| formula | symmetry | theory | remark | ΔEf [eV per atom] |
|---|---|---|---|---|
| rhombohedral ordered In0.25Al0.75P0.75Sb0.25 | #160 | DFT (LDA) | doubtful: it includes the strain energy of another functional's geometry | -0.3 |
| monoclinic ordered MoSi0.5Ge1.5 | #8 | DFT (r2SCAN) | - | -0.2 |
| orthorhombic BiInAu3Sb | #38 | optB88-vdW | doubtful: it includes the strain energy of another functional's geometry | 0.0 |
| orthorhombic ordered Sn2CdTe2.5S0.5 | #65 | DFT (LDA) | - | -0.3 |
| hexagonal Ni3W | #194 | DFT (LDA) | doubtful: it includes the strain energy of another functional's geometry | -0.1 |
| hexagonal RuMgAs | #189 | rMS-RPBEl | doubtful: it includes the strain energy of another functional's geometry | -0.4 |
| monoclinic InCdAgSe3 | #8 | PBEsol+D3 | doubtful: it includes the strain energy of another functional's geometry | -0.4 |
| CaZnSe2 | Cmmm | WC | - | -1.1 |